According to HISS, an O vacancy near the interface of SiO2 on Si(111) (2.5 Å into the amorphous SiO2 from interface 2, at a site bonded to 2 Si) (remark: one site in one model; one charge is only metastable; a lower state of another sort isn't counted; the same calculation in HSE06 missed its lab check) has a thermodynamic transition level ε(+1/0) relative to the Si valence band maximum of -2.48 eV.
According to hybrid DFT (HSE06), an O vacancy near the interface of HfO2/SiO2 on Si(001) (1.3 Å into the amorphous SiO2 from interface 4, the lower (001) face of Si against SiO2, at a site bonded to 2 Si) (remark: one site in one model; one charge is only metastable; this method missed its lab check) has a thermodynamic transition level ε(+2/0) relative to the Si valence band maximum of -0.40 eV, an E<sub>c</sub> − E(+2/0), Si of 1.53 eV, a (+2/0) charge transition level above the a-HfO<sub>2</sub> VBM of 2.82 eV, a depth of the (+2/0) defect level below the conduction band edge of amorphous HfO<sub>2</sub> of 2.74 eV, a (+2/0) charge transition level above the a-SiO<sub>2</sub> VBM of 3.39 eV and a depth of the (+2/0) defect level below the conduction band edge of amorphous SiO<sub>2</sub> of 4.08 eV.